Computed values

crystal  space group  functional  formation energy [eV per atom]
La2ZrS5  Pnma  r²SCAN  -2.30
hexagonal TmMgGa  P6̄2m  r²SCAN  -0.55
Hf2Te3  R-3  r2SCAN+rVV10  -0.91
tetragonal KNa₂PS₄  P4̄2₁c  r²SCAN  -1.11
triclinic Hf₂MoO₆  P1̄  r2SCAN+U  -3.21
Rb2K12Se7  R-3  r²SCAN  -1.29
monoclinic Mg₂HgSe₃  Cc  r2SCANh  -1.09
Cu2In2TeS3  C2  r2SCAN+rVV10  -0.53